Simulation summary

(Mg, Ag)-codoped CuScO2 (10^20.1 and 10^17.4 cm⁻³, respectively) grown at 1100 °C and a hydrogen partial pressure of 10^−0.5 bar with anion share 0.8 and copper share 1 / HSE06 defect energies in mass-action equilibrium (remark: hydrogen from H2 or its compound with the anion, whichever gives it the lower chemical potential) / log10 of the holes per cm³: 19.23 / log10 of the solubility per cm³: 20.21 / supersaturation: -0.0525 eV
ZnHfF6 (R-3) / r2SCAN+rVV10 / net moment: 0.00 μB/atom
ThAuSi (10-12) (P-6m2) / r2SCAN+rVV10 / surface energy: 1.83 J/m2
Pt2Mo-type MoNi2 (Immm), (011) surface, no spin / DFT (r2SCAN) / surface energy: 3.03 J/m2
4H-SiC:Al ([Al] = 10^17.8 cm⁻³, growth temperature 1400 °C, anion share 1) / HSE06 defect energies in mass action (remark: an upper limit) / log10 of the compensating charge per cm³: 12
TlPb2Cl7 (100) (C2/m) / r2SCAN+rVV10 / ionization energy: 7.56 eV
RhCuAs4 (P2/m) / r2SCAN+rVV10 / net moment: 0.00 μB/atom
Se defect in Al18Ga28B2N48 (−1% strain) / HSE (32% exact exchange) with Kumagai-Oba charge correction / (+/−) depth: 0.176 eV / optical ionisation energy: 1.08 eV
Sr2HgBr6 (R-3) / rev-vdW-DF2 / density: 4.65 g/cm³ / energy above competing phases: 61 meV/atom
Li2Hf5(CN2)2N6 (P-3m1) / DFT (r2SCAN) / energy of formation: -1.33 eV/atom
DyIrSi (Pnma) / DFT (r2SCAN) (remark: 4f moments left out) / net moment: 0.00 μB/atom
Cu2Hg3Cl8 (R-3m) / r2SCAN+rVV10 / net moment: 0.00 μB/atom
Rb2Zn3S4 (Ibam), P on S's site / the study of a defect (r2SCAN, against HSE06's band edges) / defect's formation energy in mid-gap, under the growth that favours it: 0.87 eV
Lu2Ni2In (Cmmm) / r2SCAN+rVV10 / density: 10.31 g/cm³ / energy above competing phases: -20 meV/atom / cohesive energy: 4.89 eV/atom / states at Fermi level: 0.48 per eV per atom
Ba3MgNb2O9 (P-3m1), neutral O vacancy, O-rich / DFT (r2SCAN) / defect formation energy: 6.52 eV
Hf2Ge (I4/mcm) / DFT (r2SCAN) / net moment: 0.00 μB/atom